Simulation summary

Crystal  Space group  Theory  Remark  Largest principal electron effective mass (HSE06) [m_e]
calcium zinc nitride Ca2ZnN2  I4/mmm  DFT-HSE06  or more  50